DFT results

Task: estimate the LAK on r2SCAN geometries result for an O atom (bonded to 1 In and 3 Zn; 3.92 Å from the defect) at interstitial H (charge -1; as H on metal; nearest metals Zn at 1.6 Å, In at 2.1 Å, Zn at 2.1 Å, Ga at 3.0 Å and In at 3.2 Å) in underdense amorphous InGaZnO4 of density 4.75 g/cm³ (remark: such values missed their lab check; a learned potential made the glass; usually not the lowest form at this charge).
Answer: quadrupole coupling C_Q of ¹⁷O 2.09 MHz